NbBr4 in C2/m, no. 12 was studied in r2SCAN and r2SCAN+rVV10, where its static dielectric constant equals 7.8.